Calculated properties

When the second transition state in the aqueous cleavage of the In-O bond of In(OH)2(H2O)-OIn(OH)2(H2O) (a cluster model of In2O3) by HF with H3O⁺ (3 further explicit waters, etchant at 1 mol/L, its parts already together, a path on which the metal first binds the new group; at this point: 2 H transfers) is calculated with B3LYP-D4/C-PCM, the distance between the central In and the leaving O is 2.301 Å and the imag. freq. (abs. value) is 563 cm⁻¹.

We ran DFT-r2SCAN on an O atom (bonded to 1 Si at 1.60 Å and 1 Al at 1.72 Å with an angle of 123°; bonded to the added Al; 4.2 Å into the amorphous SiO2 from the electrode's outer plane) at Al on Si's site (3.0 Å into the amorphous SiO2 from the electrode's outer plane) in a stack of a-SiO2 between two W(110) contacts (1.8 extra O/nm²) (remark: one small model of the interface; the stack has a lower, rebuilt form; includes a wider rearrangement of the stack) and found that its Bader charge on O in the ground state is -1.68 e and its number of extra electrons on the core-ionised atom in bands within approximately 1 eV of the Fermi level is 0.00.

We ran HSE06 on r2SCAN+rVV10 geometries on a vacuum-separated Hf0.5Zr0.5O2 (010) slab containing 6 cation planes and constructed from the non-centrosymmetric orthorhombic structure (space group Pca2_1) (polar axis c, Hf and Zr in alternate planes, with 1 NH3 taken up on each face per 27 Å² cell) (remark: not checked against measurements; the bare film is only metastable; sensitive to the arrangement of H) and found that its ionisation energy change ΔIE from the bare film (bulk band-edge reference, two-face average) is -2.09 eV.

When vacancy-assisted manganese migration in RhAl (rhodium aluminide) [Pm-3m] (on Al's site, paired with a vacancy of Al) is calculated with DFT-r2SCAN, the QTAIM (Bader) net atomic charge of Mn at the saddle point is 0.87 e, the Mn magnetic moment at the saddle point is 4.13 μB, the defect relaxation volume in the saddle-point configuration is 2.9 Å3 and the minimum Mn-Rh distance at the transition state is 2.37 Å.

We ran HSE06 on r2SCAN geometries on a Zn atom (bonded to 4 O; to 5 O without the defect; 3.65 Å from the defect) at an O vacancy holding two H (charge 0; as two H on metals; the missing O was bonded to 1 Ga and 3 Zn; nearest metals Ga at 1.8 Å, Zn at 2.0 Å, Zn at 2.7 Å, Zn at 2.8 Å and Zn at 3.1 Å) in amorphous Ga-Zn oxide (Ga:Zn = 1:5) (remark: such values missed their lab check; a learned potential made the glass) and found that its ⁶⁷Zn C_Q is 13.1 MHz.

When an aluminum–titanium defect pair (Al_Si–Ti_Si) in β-silicon nitride (charge 0, spin 1/2, about C1 symmetry, nucleus: Ti with 4 N at 1.83 to 1.89 Å, part of the defect, 4.48 Å from the atom with the most spin) is calculated with PBEsol on HSE06 geometries (remark: transition-metal guests' couplings missed their lab check), the A_iso(⁴⁷Ti) is 0.23 MHz and the dipolar hyperfine constant T for ⁴⁷Ti (A∥ = a_iso + 2T) is -0.03 MHz.

We ran r2SCAN+rVV10//rev-vdW-DF2 on Ni(tmeda)Cl2* + B* → Ni(tmeda)Cl* + BCl* on the Ni(111) surface (tmeda: tetramethylethylenediamine) (remark: this method puts whole depositions too far uphill) and found that its reaction energy with each species adsorbed separately is -1.27 eV.

When trisilylamine adsorbed on α-cristobalite SiO2(101) with 4.9 F per nm² (coverage 0.61 per nm², intact) is calculated with r2SCAN+rVV10, the shortest non-bonded adsorbate Si to surface F distance is 3.28 Å.

When the etch step (*Cl)2(*O)2(*OH)3YCl → the surface without it + YCl3(g) (YCl3 leaving; once the site has reacted with 3 HCl) on bare bixbyite Y2O3(111) (1.94 nm² cell) is calculated with HSE06-D3(BJ)//r2SCAN+rVV10, the calculated band gap of the thin slab before the reaction step, including surface states is 4.14 eV, the highest occupied level of the slab relative to the vacuum level before reaction is -7.03 eV, the pre-reaction lowest unoccupied energy level of the slab with respect to vacuum is -2.89 eV, the calculated thin-slab E_gap incl. surface states after reaction and desorption of any volatile product is 4.34 eV, the highest occupied energy level of the slab relative to vacuum after the reaction step and removal of any gaseous product is -6.22 eV and the vacuum-referenced energy of the slab's lowest unoccupied state after reaction and desorption of any volatile product is -1.88 eV.

We ran RPBE on r2SCAN geometries on Sc dissolved in Ag (silver) [Fm-3m] (remark: the same calculation in r2SCAN missed its lab check on differences between solutes) and found that its equilibrium activation enthalpy of vacancy-assisted diffusion, with its most stable site as the zero of energy is 1.20 eV.

When a recoiling W atom in WSe2 (2H polytype, bonded to 6 Se, 150-atom cell at 0 K, at r2SCAN+rVV10's lattice, kicked about 3° off [-1010], 38° from pointing at a bonded neighbour, on a line that passes 1.6 Å from the W atom 2.9 Å ahead) is calculated with r2SCAN molecular dynamics, the peak kinetic energy of the most energetic secondary recoil for a primary recoil of 35.7 eV is 7.8 eV, the peak kinetic energy of the most energetic secondary recoil for a primary recoil of 39.1 eV is 8.3 eV and the peak kinetic energy of the most energetic secondary recoil for a primary recoil of 42.8 eV is 8.9 eV.

When a boron–boron defect pair (B_Mg–B_Mg) in B1 magnesium oxide (charge -1, C2v symmetry, local vibrational mode: the 3rd highest of 5, shared by the defect's B and B) is calculated with RPBE at r2SCAN's lattice (remark: its lab check passed, but had no case like this), the harmonic wavenumber is 918 cm⁻¹.

We ran HSE06 at r2SCAN's lattice on a nitrogen–vacancy defect pair (N_O–V_O) in Cu2O (cuprous oxide) [Pn-3m] (charge 0, Cs but nearly C2v symmetry, local vibrational mode: the 3rd highest of 3) (remark: its lab check passed, but had no case like this; may lie within the host's longitudinal optical band) and found that its harmonic wavenumber is 669 cm⁻¹.

We ran PBEsol on r2SCAN geometries on a substitutional bismuth impurity at the silicon site (Bi_Si) in Ni2Si (dinickel silicide) [Pnma] (rich limits set by the pure elements or spontaneous vacancies, ignoring other compounds) (remark: not checked against measurements) and found that its dissolution energy of Bi from bulk Bi (Ni-rich) is 1.94 eV and its dissolution energy of Bi from bulk Bi (Si-rich) is 3.82 eV.

We ran transition-state theory on r2SCAN+rVV10 on the reaction In(CH3)2* → InCH3* + CH3* (decomposition of an adsorbed fragment; the group's CH3 moves to a surface Ga atom that is three or more bonds from its site, and its In atom bonds to a surface Ga atom that is bonded to its site) at two bonded surface atoms (Ga-CH3 and Sb-In(CH3)2) on otherwise uncovered (110) surface of GaSb (1.58 nm² cell) (remark: this method missed its lab check on barriers; the surface rearranged as it relaxed) and found that its base-10 logarithm of the barrier-crossing rate constant in s⁻¹ at 400 °C is 4.9, its base-10 logarithm of the barrier-crossing rate constant in s⁻¹ at 550 °C is 6.5 and its base-10 logarithm of the barrier-crossing rate constant in s⁻¹ at 700 °C is 7.7.

When SiH3Cl* → SiH3* + Cl* on Ru/Si-terminated CsCl-type RuSi(110) with 14.4 Si/nm² preadsorbed (0.97 nm² cell) is calculated with rev-vdW-DF2 (remark: this method missed its lab check on clean surfaces' barriers; it binds differently on the clean surface), the ΔETS relative to the clean surface (gas-phase reference for both) is 1.42 eV.

When a V_O–2H complex near the interface of SiO2 on the polar GaN faces (1.4 Å into the amorphous SiO2 from interface 2, the N face, (000-1), of GaN against SiO2) is calculated with DFT-HSE06 (remark: one site in one model; this method missed its lab check), the isotropic HFCC (69Ga) of the atom with the largest spin population, charge state +1 is 6285.4 MHz.

We ran DFT-r2SCAN on a Zn atom (bonded to 4 O; 3.38 Å from the defect) at an O vacancy holding two H (charge +2; as one H on metal and a hydroxyl; the missing O was bonded to 4 Zn; nearest metals Zn at 1.9 Å, Zn at 1.9 Å, Zn at 2.1 Å, Zn at 3.2 Å and Zn at 3.4 Å) in amorphous InZnO_x (In/Zn = 1/3) (remark: such values missed their lab check; a learned potential made the glass) and found that its ⁶⁷Zn C_Q is -14.8 MHz and its EFG asymmetry parameter η is 0.66.

When the gas-phase ligand exchange Hf(N(CH3)2)3Cp + Si2H6 → HfH(N(CH3)2)2Cp + CH3N(CH3)SiH2SiH3 is calculated with ωB97X-D3(BJ), the Hf–N bond distance (reacting bond, first reactant) is 2.05 Å, the Mayer bond order of the first reactant's reacting hafnium–nitrogen bond is 1.04, the Hirshfeld atomic charge on hafnium in reactant 1 is 0.63 e, the Si–H interatomic distance for the bond undergoing reaction in the second reactant is 1.49 Å, the BO_Mayer(Si–H) of the reacting bond in reactant 2 is 0.95 and the Si Hirshfeld charge (reaction site, second reactant) is 0.2 e.

When the reaction Ir(MeCp)(cod)* + O* → Ir(cyclo[CCH2CH2CHCHCH2CH2CH])(MeCp)* + OH* on Ir(111) precovered with 5.0 O per nm² (1.61 nm² cell, cod: 1,5-cyclooctadiene) is calculated with optB88-vdW//rev-vdW-DF2 (remark: the same calculation in rev-vdW-DF2 missed its lab check on clean surfaces' barriers), the activation energy relative to the separately adsorbed reactants is 1.14 eV.

When one impact of a neutral 25 eV Ne atom on Si(100)-(2×1) with F-saturated dimers (1 F on each dimer Si) (incident along the normal, aimed at a point 0.1 Å from the highest Si atom, on a line that passes 0.59 Å from F 1.5 Å above the top and 0.10 Å from Si at the top, slab at 0 K, at the moment of the greatest force on the projectile) is calculated with DFT-r2SCAN (remark: not checked against measurements; one trajectory, not a mean), the E_pot relative to the resting slab plus the isolated projectile is 10.43 eV.

When scission of surface-bound CH3OH into surface-bound CH3 and OH on Ru(0001) predosed with F to 11.8 atoms/nm² (1.02 nm² cell) is calculated with optB88-vdW//rev-vdW-DF2 (remark: the same calculation in rev-vdW-DF2 missed its lab check on clean surfaces' barriers), the activation barrier relative to the adsorbed reactant is 2.46 eV, the activation barrier for the back reaction starting from separately adsorbed products is 1.20 eV, the energy of the activated complex relative to the reactant in the gas phase is 0.97 eV and the ΔETS relative to the clean surface (gas-phase reference for both) is 0.08 eV.

We ran rev-vdW-DF2 on a bilayer of boron phosphide on MoSSe (S-Mo-Se from the bottom) midway between AbA Bc and AbA Ca stacking (sites lettered from the bottom, anions in capitals, strained to a common lattice) (remark: not checked against measurements; sensitive to the choice of valence shells) and found that its E − E(AbA Bc) is 29.89 meV per unit cell and its interlayer spacing d (between the facing atomic planes) is 3.538 Å.

We ran DFT (LDA) on polar orthorhombic (Pca21) HfO2 with La on 6.25% of the cation sites and compensating vacancies on 1.56% of the O sites ((001) film at -3% biaxial strain, one quasi-random Hf30La2O63 cell, uniform polarization reversal through the tetragonal structure) (remark: not checked against measurements; the tetragonal structure is distorted) and found that its polarization switching barrier is 71.2 meV per formula unit, its relative energy of the reversed state (initial state = 0, dopants not redistributed) is 52.4 meV per formula unit and its ½ΔP on switching, c-axis component is 57.0 μC/cm2.